DFT results

formula & space group & system & method & result \\
\hline
Er4 Fe1 Ge1 & P4/mcc & - & PBE & average volume per atom 24 Å^3/atom \\
Ba1 Bi1 Cr1 Se6 Sr1 & F$\bar{4}$3m & - & PBE & net magnetization 0.2 μ_B/atom \\
F4 Li1 Mg1 Rb1 & P4/mmm & - & HSE06@PBE & calculated band gap E$_g$ 7.8 eV \\
Co1 Ni1 Pt2 & Pmmm & -1.5% biaxial strain in the (100) plane & PBEsol & largest Ni–ligand distance in the first coordination shell 2.697 Å; (100) out-of-plane strain 1.184 % \\
Ni1 O6 V2 & - & nanosheet, +1.5% biaxial strain in its plane & PBEsol+U & net magnetization 0.2 μ_B/atom \\
Cd3 In2 O8 Si1 & Cm & - & LDA & calculated band gap E$_g$ 0.1 eV \\
Al1 As1 Ga2 N2 & P3m1 & - & PBEsol & DOS within ~0.2 eV of E$_F$ 0.160 states/eV per atom \\
O5 Ta1 V1 & P2/m & - & AM05 & enthalpy of formation -2.5 eV per atom \\